First-principles data

r²SCAN run on PdCo4Ti5 (P4/mmm, tetragonal) finished: DOS near EF (about ±0.4 eV) = 0.804 states/eV per atom, spin polarization near the Fermi level = 36.19 %, largest atomic spin magnetic moment = 1.436 μ_B
r²SCAN run on B2 MnNi finished: DOS near EF (about ±0.4 eV) = 0.490 states/eV per atom, spin polarization near the Fermi level = -37.23 %, largest atomic spin magnetic moment = 3.857 μ_B